Simulation summary

formula & space group & method & remark & formation energy referenced to the P21/m phases of CsSnFBr2 and CsGeFBr2 [meV/atom] \\
\hline
ordered CsSn0.5Ge0.5FBr2 & #6 & PBEsol & doubtful: the cell and its end members may not have kept one structure & 1.631 \\